## silicon-I, S_Si–O_i pair, charge +1, spin 1/2, about C1 symmetry, nucleus: Si with 4 Si at 2.35 to 2.36 Å, 3.66 Å from the atom with the most spin
HSE06 results
Voronoi spin population of the atom: 0.028 electrons
s-orbital spin population in the atom's PAW sphere: 0.003 electrons
p-projected spin magnetization within the atom's PAW sphere: 0.005 electrons
d-projected spin magnetization within the atom's PAW sphere: 0.002 electrons

## 4H-SiC in P63mc, Mg on Si's site, 4H polytype, charge -1, spin 1/2, on the quasi-cubic site of Si, about Cs symmetry, nucleus: C with 3 Si at 1.85 to 1.86 Å and 1 Mg at 2.18 Å, with the most spin
r²SCAN on HSE06 geometries results
Voronoi spin population of the atom: 0.471 electrons